Calculated properties

Within DFT-r2SCAN, orthorhombic La$_{3}$Ni$_{3}$Ga$_{2}$ intermetallic (space group Cmcm, orthorhombic) is found to have an electrons per atom (filled shells, Ga 4s) of 1.2, a band centre from the Fermi level (filled shells, Ga 4s) of -6.52 eV, an electrons per atom (filled shells, Ga 4p) of 2.2 and a band centre from the Fermi level (filled shells, Ga 4p) of -2.49 eV.
orthorhombic cesium ytterbium cobalt oxide CsYbCoO$_{3}$ (space group Cmcm, orthorhombic) was studied in r2SCAN+U, where its electrons per atom (filled shells, Cs 5p) equals 5.9, its band centre from the valence band top (filled shells, Cs 5p) equals -8.39 eV, its electrons per atom (filled shells, Yb 5d) equals 1.3, its band centre from the valence band top (filled shells, Yb 5d) equals -3.55 eV, its electrons per atom (filled shells, Yb 4f) equals 13.1 and its band centre from the valence band top (filled shells, Yb 4f) equals -1.65 eV.
orthorhombic yttrium tungsten boride YW$_{3}$B$_{4}$ (space group Pmm2, orthorhombic) was studied in DFT-r2SCAN, where its electrons per atom (filled shells, Y 4d) equals 2.2, its band centre from the Fermi level (filled shells, Y 4d) equals -2.66 eV, its electrons per atom (filled shells, W 5d) equals 4.9, its band centre from the Fermi level (filled shells, W 5d) equals -3.72 eV, its electrons per atom (filled shells, B 2p) equals 2.5 and its band centre from the Fermi level (filled shells, B 2p) equals -5.20 eV.
RhAuBi6 (space group R-3) was studied in r2SCAN+rVV10, where its electrons per atom (filled shells, Rh 4d) equals 8.5, its band centre from the Fermi level (filled shells, Rh 4d) equals -2.48 eV, its electrons per atom (filled shells, Au 5d) equals 9.6, its band centre from the Fermi level (filled shells, Au 5d) equals -4.91 eV, its electrons per atom (filled shells, Bi 6s) equals 1.9 and its band centre from the Fermi level (filled shells, Bi 6s) equals -10.91 eV.